DFT results

Crystal & Space group & Case & Functional & Remark & Result \\
\hline
cesium lanthanum telluride CsLaTe$_{2}$ & R$\bar{3}$m & gap: HSE06 & the Bethe-Salpeter equation (on r2SCAN's bands, from HSE06's gap) & - & first bright exciton energy (based on the HSE06 gap) 2.47 eV \\
InI & Cmcm & - & r2SCAN+rVV10 & - & shear modulus of elasticity 11 GPa; elastic modulus 27 GPa \\
intermetallic FeGaAl & I4mm & - & r²SCAN & - & maximum local moment m$_{max}$ 1.36 μ_B; μ$_{0M}$ 0.00 T; abs(P(E$_{F}$)) 0.00 %; E(lowest non-FM order) − E(FM) -140 meV per magnetic atom \\
cubic double perovskite Pb$_{2}$LuTaO$_{6}$ & - & (110) surface & r²SCAN & about 0.7 eV less on a face of like energy; the crystal distorts in a learned potential & electron affinity χ from a semilocal functional 3.08 eV; IE (semilocal DFT) 5.93 eV \\
intermetallic Sc$_{4}$Co$_{3}$Cu & P4/mmm & - & r2SCAN+rVV10 & - & average volume per atom 15.8 Å³ per atom \\
Ag$_{2}$CdSnSe$_{3}$S & P1 & - & r2SCAN+rVV10 & - & shear modulus of elasticity 12 GPa; elastic modulus 33 GPa \\
silver vanadium oxide Ag$_{3}$V$_{4}$O$_{12}$ & P2/c & - & r2SCAN+U & - & shear modulus of elasticity 11 GPa; elastic modulus 31 GPa \\
Cu$_{2}$ZnSnTe$_{2}$Se$_{2}$ & P1 & - & r²SCAN & - & net magnetization 0.00 μB per atom \\